Simulation summary

We ran LDA on substitutional Ba on the Cs site in hexagonal Cs<sub>2</sub>AgAuTe<sub>2</sub> (#187) (1 of 8 replaced) (remark: doubtful: it includes the strain energy of another functional's geometry) and found that its substitution energy is -0.24 eV.

When Zn substituting for Co in PtCoO2 (R-3m) (1 in 7) is calculated with r2SCAN+rVV10, the DOS within ~0.4 eV of E<sub>F</sub> is 0.259 states/eV per atom.